Computed values

In6PAs4Sb [R3, No. 146]
functional: HSE06
calculated bandgap: 0.30 eV